Calculated properties

compound & space group & case & theory & theoretical band gap [eV] \\
\hline
LiInSSe & I2$_1$2$_1$2$_1$, orthorhombic & ε_[100] = -3%, uniaxial & LMBJ & 2.97 \\